Calculated properties

gallium niobate [P2/c, no. 13]; r2SCAN; minimum distance from Ga to any other atom 1.940 angstrom